H2 adsorbed on Si-terminated PtSi(011) (axes b < a < c) precovered with 6.3 Cl per nm², 1.58 nm² cell
functional: rev-vdW-DF2
H-H bond length within the adsorbate: 0.75 Å